DFT results

LDA predicts that the point defect $\mathrm{H_{i}}^{×}$ in Fr$_{2}$PdH$_{6}$ (space group #225) (relative to the pure elements, supercell of 36 atoms) (remark: doubtful: it includes the strain energy of another functional's geometry) has an energy of formation of 2.2 eV.